Simulation summary

ωB97M-V/C-PCM//B3LYP-D4 with no outer waters gives the ligand-exchange equilibrium [Ti(H2O)6]³⁺ + HPO4²⁻ ⇄ [Ti(H2PO4)(OH)(H2O)4]⁺ + H2O in aqueous medium (ligand, in any protonation state: phosphate) (remark: the same calculation in ωB97M-V/SMD missed its lab check) a log K for binding at 25 °C of 43.5.